DFT results

Se_As substitution at an As dangling-bond site (one As, one Ga and one In back-bond) near the Al<sub>2</sub>O<sub>3</sub>/As-terminated In<sub>0.5</sub>Ga<sub>0.5</sub>As(001) interface, 1.3 Å into the In0.5Ga0.5As from interface 2, the lower As-terminated (001) face of In0.5Ga0.5As against Al2O3 by HSE (remark: one site in one model; not checked against measurements) => passivation reaction energy (negative if exothermic) exchanging atoms with trigonal Se and grey As (Fermi level at mid-gap of In0.5Ga0.5As) -0.85 eV